Simulation summary

Crystal & Space group & Case & experimental value & Functional & Remark & Result \\
\hline
tetragonal RbMgH2F & P4/mmm, no. 123 & ε_[110] = +0.75%, uniaxial & - & SOGGA11 & - & E_strained − E_unstrained 0.012 meV per atom; σ_uniaxial (tensile > 0) 0.397 GPa \\
HgBe4S5 & I-4m2 & -3% uniaxial strain along [110] & - & PET-OMAD-S+D3(BJ) (machine-learned potential) & - & volume 15.4 Å³ per atom \\
trigonal HfSeTe & P-3m1, no. 164 & - & - & rVV10 & - & lowest q = 0 optical phonon frequency ν_opt (minus sign if imaginary) 20.72 cm^-1 \\
orthorhombic TaIr & Pnma, no. 62 & - & - & DFT-HSE06 & - & density of states within about 0.2 eV of the Fermi energy 0.287 states/eV per atom \\
orthorhombic Cd3S2Se & Imm2, no. 44 & - & - & vdW-DF3-opt1 & - & formation energy -0.67 eV atom⁻¹ \\
tetragonal VAu3 & P4/nmm, no. 129 & - & - & DFT-PBEsol & - & lowest q = 0 optical phonon frequency ν_opt (minus sign if imaginary) 50.35 cm^-1 \\
tetragonal LaTi5Al4 & P4/mmm, no. 123 & keeping the LaSc5Al4 lattice & - & PBEsol+DMFT & - & largest long-lived d-shell local moment in the paramagnetic state 0.743 Bohr magnetons; largest instantaneous d-shell moment m_inst 1.786 Bohr magnetons; quasiparticle mass enhancement 1.508 \\
NaNO3 & R32 & - & - & DSH & - & calculated E_g^dir 9.282 eV \\
trigonal InGa3PAs3 & P3m1, no. 156 & - & - & DFT (LDA) & doubtful: it includes the strain energy of another functional's geometry & formation energy -0.26 eV atom⁻¹ \\
cubic Ta3Zn & Pm-3n, no. 223 & - & - & PET-OMat-S (machine-learned potential) & - & formation energy 0.07 eV atom⁻¹ \\
Heusler MnCo2Sn & - & +3.38% [110]/[001] shear strain & unstrained MnCo2Sn (L2_1, Fm-3m): ordered moment = 3.6 μB (for Mn) & DFT-PBEsol & - & density of states within about 0.2 eV of the Fermi energy 0.331 states/eV per atom; average band velocity magnitude at E_F 5.284 10⁵ m/s; spin polarization ratio near the Fermi energy 82.19 %; maximum atom-resolved spin moment 3.132 Bohr magnetons; E_strained − E_unstrained 5.586 meV per atom; shear stress 4.128 GPa \\
orthorhombic Si3GeO8 & Pmmm, no. 47 & - & - & r²SCAN+D3(BJ) & - & formation energy -2.65 eV atom⁻¹ \\
CrHfAs2 & P-3m1 & -1% biaxial strain in the (0001) plane & - & HSEsol & - & magnetic moment per atom 0.00 Bohr magnetons per atom \\
tetragonal BaCa2LaCu & P4/mmm, no. 123 & - & - & DFT-r2SCAN & - & D_calc 3.521 g/cm³; average nearest-neighbor distance 3.128 Å; unit-cell edge length a 5.939 Å; unit-cell parameter c 5.614 Å; ⟨d_NN⟩ (Cu site, 6-fold coordination) 2.915 Å \\
monoclinic ZrTiV10 & C2/m, no. 12 & - & - & DFT (LDA) & doubtful: it includes the strain energy of another functional's geometry & formation energy 0.12 eV atom⁻¹ \\
tetragonal NiPtAl2 & I-4m2, no. 119 & - & - & HSEsol & - & density of states within about 0.2 eV of the Fermi energy 0.174 states/eV per atom; average band velocity magnitude at E_F 10.15 10⁵ m/s \\
trigonal Be2HgZnTe4 & P3m1, no. 156 & - & - & HISS+SOC & - & θ_D from elastic constants 237.9 K \\
cubic AgMgRhH6 & F-43m, no. 216 & - & - & TPSSh & - & calculated E_g^dir 4.113 eV \\
tetragonal RbCdAs & P4/nmm, no. 129 & - & - & vdW-DF3-opt2 & doubtful: it includes the strain energy of another functional's geometry & formation energy -0.44 eV atom⁻¹ \\
CsHS & P21/m & - & - & GW (G0W0@r²SCAN) & - & calculated E_gap 5.62 eV \\
monoclinic Ga2BiSbSe4Te2 & Cm, no. 8 & keeping the In2BiSbSe4Te2 lattice & - & rVV10 & - & lowest q = 0 optical phonon frequency ν_opt (minus sign if imaginary) 27.57 cm^-1 \\
monoclinic Na2TiCrTe4 & P2/m, no. 10 & - & - & DFT-PBEsol & - & volume 25.8 Å³ per atom \\
tetragonal BaCa3Te4 & P4/mmm, no. 123 & - & - & SevenNet-l3i5+D3(BJ) (machine-learned potential) & - & incompressibility 36 GPa \\
monoclinic Na2LaBiTeS3 & Pm, no. 6 & uniaxially strained by +1% along [001], zero transverse strain & - & DFT-PBEsol & - & static k value 25.0 \\